Simulation summary

Crystal, Symmetry, Case, Theory, Net moment [μB/atom]
L12 GaFe3, -, -, HSE03, 2.1
Ru3CoAl4, I4/mmm, "(100) surface, 4.2 Å film", r2SCAN+rVV10, 0.4
Mn6YGe6, P6/mmm, -, PBEsol, 0.9
VBaF6, R-3m, "(11-20) surface plane, 7.4 Å slab", r2SCAN, 0.1